DFT results

LaZrCu$_{2}$Ga$_{2}$ (P-6m2, hexagonal) was studied in DFT (PBEsol), where its bulk modulus B equals 97 GPa.

Nb$_{2}$WMo (Fm-3m, cubic) was studied in DFT (PBEsol), where its bulk modulus B equals 242 GPa.

Ba$_{2}$PtO$_{4}$ (Cmmm, orthorhombic) was studied in DFT (PBEsol), where its bulk modulus B equals 91 GPa.

K$_{2}$FCl (R-3m, rhombohedral) was studied in SevenNet-0 (machine-learned potential), where its bulk modulus B equals 20 GPa.